1. VSiO4 in I41md, #109: GGA-PBEsol isotropic shear modulus μ (Hill approximation) 147.6 GPa, VRH-averaged elastic modulus E 375.3 GPa, stiffness matrix element C11 523.5 GPa, stiffness matrix element C12 63.87 GPa, stiffness matrix element C13 197.2 GPa, stiffness matrix element C33 525.4 GPa
2. LiLaSb2O7 in I-4m2, #119: r²SCAN conduction-band effective mass 0.31 m0
3. dysprosium manganite in P63cm, #185: PBE+U cell parameter a 6.222 Å, cell parameter along the c axis 11.54 Å [measured: a = 6.182, c = 11.45 Å (hexagonal)]
4. wurtzite beryllium oxide in P63mc, #186, +0.8% uniaxial strain along [0001]: GW (G0W0 from LDA) calculated electronic band gap 10.64 eV [measured: unstrained BeO (P63mc): band gap 10.5 eV (300 K, average over anisotropy)]
5. defect chalcopyrite zinc gallium selenide: optB88-vdW hole effective mass (harmonic mean over directions) 0.275 m0
6. hafnium monosilicide in Pm-3m, #221: r²SCAN (remark: doubtful: it includes the strain energy of another functional's geometry) energy per atom referenced to the Pnma structure 662.2 meV atom⁻¹
7. LiV2Bi3O8 in Cm, #8: PBE+U magnetic moment 0.29 μB per atom
8. ordered Ga0.4Al0.6P0.6As0.4 in R3m, #160, +0.75% uniaxial strain along [0001]: PBE+D3(BJ) calculated electronic band gap 1.17 eV